Computed values

crystal & space group & functional & result \\
\hline
BeGeAsP & I2$_1$2$_1$2$_1$, orthorhombic & r2SCAN & C44 77.0 GPa; C55 77.2 GPa; C66 78.5 GPa \\
Rb2TiSi6O15 & Cc & r2SCAN & C44 38.2 GPa; C55 32.5 GPa; C66 44.5 GPa; C15 3.7 GPa; C25 -0.2 GPa; C35 15.0 GPa \\
AsS$_2$ & P2$_1$, monoclinic & r2SCAN+rVV10 and r2SCAN & C11 36.0 GPa; C12 2.8 GPa; C13 13.0 GPa; C22 43.4 GPa; C23 6.1 GPa; C33 36.1 GPa \\
BaTeF$_6$ & Fdd2, orthorhombic & r2SCAN & C44 18.0 GPa; C55 20.8 GPa; C66 11.2 GPa \\